1. Al_In + F near the interface of amorphous HfO2 on amorphous In2O3, 3.0 Å deep in a-In2O3, measured from interface 1: r2SCAN (remark: one site in one model; not checked against measurements) F binding energy relative to interstitial F 5.8 Å into a-In2O3, positive if bound, EF at the VBM of a-In2O3 0.54 eV